Computed values

PBEsol predicts that cobalt digermanide (Cmce) (under uniaxial strain of +1% in the [010] direction) has an average DOS within approximately ±0.4 eV of the Fermi level of 0.413 states/eV per atom, a total energy per atom referenced to zero strain of 0.842 meV/atom and a σ (uniaxial, tension positive) of 2.057 GPa. PBEsol predicts that Mn2AuGa (P4/mmm) has an average DOS within approximately ±0.4 eV of the Fermi level of 0.608 states/eV per atom and a largest local magnetic moment (spin contribution) of 3.377 μ_B. WC predicts that HfTi2SnS8 (C2/m) has an average DOS within approximately ±0.4 eV of the Fermi level of 0.216 states/eV per atom. r2SCAN predicts that Li2SrTa2S7 (I4/mmm) (remark: doubtful) has an average DOS within approximately ±0.4 eV of the Fermi level of 0.119 states/eV per atom. PBE predicts that Hf3MoN2 (Cc) (on the lattice of Hf3ZrN2) has an average DOS within approximately ±0.4 eV of the Fermi level of 0.510 states/eV per atom. PBE predicts that NbWO4 (P2_1/c) (pressurized to 4 GPa) has an average DOS within approximately ±0.4 eV of the Fermi level of 0.919 states/eV per atom. r2SCAN gives Mg14AlSb (P-6m2) (-3.6% biaxial strain in the (10-10) plane) an average DOS within approximately ±0.4 eV of the Fermi level of 0.346 states/eV per atom. PBEsol predicts that NbW (I4_1/amd) has an average DOS within approximately ±0.4 eV of the Fermi level of 0.693 states/eV per atom. PBEsol predicts that VCr2O6 (Cmmm) has an average DOS within approximately ±0.4 eV of the Fermi level of 0.407 states/eV per atom, a spin polarization ratio near the Fermi energy of 84.68 %, a largest local magnetic moment (spin contribution) of 2.250 μ_B and a ΔE relative to the P42/mnm configuration of 1.827 meV/atom. PBEsol gives Co3Ni2Si10 (Immm) (remark: doubtful: the k-mesh, or the interpolation on it, may be too coarse) an average DOS within approximately ±0.4 eV of the Fermi level of 0.218 states/eV per atom. r2SCAN gives Bi2Pb2O7 (Fd-3m) (remark: doubtful: the average over energy may be far from the value at the Fermi level itself, and can even change the other way) an average DOS within approximately ±0.4 eV of the Fermi level of 0.313 states/eV per atom. LDA gives Hf2Co12P7 (P-6) (FM ordering) an average DOS within approximately ±0.4 eV of the Fermi level of 0.786 states/eV per atom, a spin polarization ratio near the Fermi energy of -12.26 % and a largest local magnetic moment (spin contribution) of 0.528 μ_B.